Compound	Symmetry	Functional	Density of states within about 0.4 eV of the Fermi level [states/eV per atom]
monoclinic SnWS3Se	C2/m	BEEF-vdW	0.448
monoclinic In2Ga6N7Sb	Pm	r²SCAN	0.093